Computed values

tetragonal TlSe (I4/mcm) / r2SCAN with spin-orbit coupling / E_inv (r2SCAN, negative for inverted bands): 1.33 eV
BaIn2Sb2 (P-6m2) / r2SCAN with spin-orbit coupling / E_inv (r2SCAN, negative for inverted bands): -0.24 eV
actinium phosphide (Fm-3m) / r2SCAN with spin-orbit coupling / E_inv (r2SCAN, negative for inverted bands): 0.27 eV
K3P4F3 (P2/m) / r2SCAN with spin-orbit coupling / E_inv (r2SCAN, negative for inverted bands): 1.22 eV
PbSe2 (I4/mcm) / r2SCAN with spin-orbit coupling / E_inv (r2SCAN, negative for inverted bands): 0.90 eV
BiSnCs (P-6m2) / r2SCAN with spin-orbit coupling / E_inv (r2SCAN, negative for inverted bands): -0.65 eV
Sb2Po2Se (R-3m) / r2SCAN with spin-orbit coupling / E_inv (r2SCAN, negative for inverted bands): -0.84 eV
PbSb2Te4 (R-3m) / r2SCAN with spin-orbit coupling / E_inv (r2SCAN, negative for inverted bands): -0.26 eV